First-principles data

We ran r2SCAN on AgIr2O6 [P-31m, #162] and found that its E_f is -0.63 eV per atom.
When Na2Zn2Mo2O9 [P-3c1, #165] is calculated with HSE06, the E_f is -1.86 eV per atom.
We ran r²SCAN+D4 on Hf3Se2 [I4/mmm, #139] and found that its E_f is -1.08 eV per atom.
We ran r2SCAN on La2Ni2Rh [Immm, #71] and found that its E_f is -0.44 eV per atom.
When Ni3Te4 [C2/m] is calculated with r²SCAN+rVV10, the E_f is -0.21 eV per atom.
When ordered CaZr0.5Ti0.5GeO5 [P-1, #2] is calculated with HSE06, the E_f is -2.78 eV per atom.
We ran HSE06 on Zn8Sc15RhO32 [R-3m, #166] and found that its E_f is -2.96 eV per atom.
When PrRhI [P4/nmm, #129] is calculated with r²SCAN+D4, the E_f is -0.97 eV per atom.
We ran r2SCAN on ScRhSb [Pnma] and found that its E_f is -0.98 eV per atom.
When β-tin Ge [I41/amd] is calculated with r²SCAN+rVV10, the E_f is 0.32 eV per atom.
When Ti2TaPt5 [Ibam, #72] is calculated with r2SCAN, the E_f is -0.92 eV per atom.
We ran r2SCAN on NbReSi [Pnma] (no spin) and found that its E_f is -0.47 eV per atom.
When AgMg2InS4 [Cmmm] is calculated with r²SCAN+rVV10, the E_f is -1.10 eV per atom.
When LaInO [P4/nmm, #129] is calculated with r²SCAN+rVV10, the E_f is -2.25 eV per atom.
We ran r2SCAN on NdCo12B6 [R-3m, #166] and found that its E_f is -0.24 eV per atom.
We ran r2SCAN on K3AuSn4 [Pmmn] and found that its E_f is -0.39 eV per atom.